Computed values

low-density non-crystalline InGaZnO<sub>4</sub> (mass density 5.24 g/cm³), Zn atom (bonded to 4 O; 2.36 Å from the defect) at interstitial H (charge -1; as a hydroxyl; nearest metals Zn at 2.4 Å, Zn at 2.4 Å, Ga at 2.6 Å, In at 2.9 Å and In at 3.5 Å) | DFT (r2SCAN) (remark: not checked against measurements; a learned potential made the glass; it may ionize in a larger cell; metals trap two of the electrons, and in HSE06 such forms are almost never as stable as charge +1; without the cell's charged background, about 0.2 eV higher per unit of positive charge; with the core hole its sign may differ) | initial-state Zn 1s binding-energy shift (relative to its element's mean in the defect-free film): -0.10 eV | initial-state Zn 1s binding-energy shift (relative to the same atom without the defect): 0.10 eV